Simulation summary

Task: estimate the DFT (PBEsol) result for Co$_2$MnNi$_6$ (space group #12).
Answer: formation energy per atom 0.01 eV atom⁻¹

Q: What does BEEF-vdW give for MnRu (space group #74) (remark: doubtful: it includes the strain energy of another functional's geometry)?
A: The formation energy per atom is 0.10 eV atom⁻¹.

Task: estimate the revTPSS result for Ti$_2$Cr$_2$C$_3$ (space group #12) (remark: doubtful: it includes the strain energy of another functional's geometry).
Answer: formation energy per atom -0.60 eV atom⁻¹

Q: What does RPA@r2SCAN give for CrB3 (space group R-3m)?
A: The formation energy per atom is -0.25 eV atom⁻¹.

Q: What does r2SCAN meta-GGA give for ordered Sb$_2$Se$_{0.5}$Te$_{2.5}$ (space group #44)?
A: The formation energy per atom is 0.03 eV atom⁻¹.

Q: What does MACE-MPA-0 (machine-learned potential) give for UPd2Ge2 (space group I4/mmm)?
A: The formation energy per atom is -0.46 eV atom⁻¹.

Q: What does HSE06 hybrid DFT give for Ta$_2$CrCo (space group #123)?
A: The formation energy per atom is 0.23 eV atom⁻¹.

Task: estimate the DFT (PBEsol) result for CsSr$_2$BiO$_5$ (space group #71).
Answer: formation energy per atom -2.02 eV atom⁻¹

Task: estimate the DFT (PBEsol) result for B4P2AsSb (space group P3m1).
Answer: formation energy per atom -0.02 eV atom⁻¹

Q: What does DFT-LDA give for NiAuCu$_3$In (space group #187) (remark: doubtful: it includes the strain energy of another functional's geometry)?
A: The formation energy per atom is 0.04 eV atom⁻¹.

Task: estimate the BLYP result for NiAuAgIn (space group #216).
Answer: formation energy per atom 0.04 eV atom⁻¹

Q: What does r2SCAN meta-GGA give for CuAg$_6$Bi$_2$ (space group #189)?
A: The formation energy per atom is 0.17 eV atom⁻¹.

Task: estimate the DFT (PBEsol) result for Ni$_7$Sn (space group #187).
Answer: formation energy per atom -0.05 eV atom⁻¹

Task: estimate the DFT (PBEsol) result for Ni6CuAgGa4 (space group I4/mmm).
Answer: formation energy per atom -0.26 eV atom⁻¹

Task: estimate the DFT (PBEsol) result for HgBe7S5Se3 (space group P3m1).
Answer: formation energy per atom -0.82 eV atom⁻¹

Task: estimate the MACE-MPA-0 (machine-learned potential) result for Fe7Pb (space group I4/mmm).
Answer: formation energy per atom 0.23 eV atom⁻¹

Q: What does DFT (PBEsol) give for PdNi$_7$Ge$_4$ (space group #164)?
A: The formation energy per atom is -0.35 eV atom⁻¹.

Task: estimate the r2SCAN+SOC result for La3YAu4Si4 (space group C2/m) (remark: doubtful: it includes the strain energy of another functional's geometry).
Answer: formation energy per atom -0.96 eV atom⁻¹

Task: estimate the SevenNet-0 (machine-learned potential) result for Sr2RuZnO6 (space group I4/m).
Answer: formation energy per atom -1.86 eV atom⁻¹

Q: What does DFT (PBEsol) give for GdPdGe (space group #189)?
A: The formation energy per atom is -0.94 eV atom⁻¹.

Task: estimate the HSE06 hybrid DFT result for W$_4$PdGaS$_8$ (space group #216).
Answer: formation energy per atom -0.57 eV atom⁻¹

Task: estimate the TPSS result for AuZn5 (space group Amm2) (remark: doubtful: it includes the strain energy of another functional's geometry).
Answer: formation energy per atom -0.09 eV atom⁻¹

Task: estimate the DFT (PBEsol) result for Ti$_4$AlGeC$_2$ (space group #187).
Answer: formation energy per atom -0.84 eV atom⁻¹

Q: What does DFT (PBEsol) give for BaAg2MnTe4 (space group I222)?
A: The formation energy per atom is -0.39 eV atom⁻¹.